Task: estimate the rev-vdW-DF2 result for the reaction AlBr3* → AlBr2* + Br* on Mo(321) (remark: this method missed its lab check; no saddle, as the path falls straight to the products; a reactant or product has no intact minimum; further bonds break past the saddle).
Answer: apparent barrier along the proposed path, referenced to the gas-phase reactant -3.40 eV

Q: What does r2SCAN+rVV10//rev-vdW-DF2 give for O-precovered Ru(0001) (5.9 × 10¹⁴ O cm⁻²): O2* → 2 O* (1.02 nm² cell) (remark: the same calculation in rev-vdW-DF2 missed its lab check on clean surfaces' barriers; any barrier to entering the layer is left out; no saddle, as the path falls straight to the products)?
A: The apparent barrier along the proposed path, referenced to the gas-phase reactant is -1.87 eV.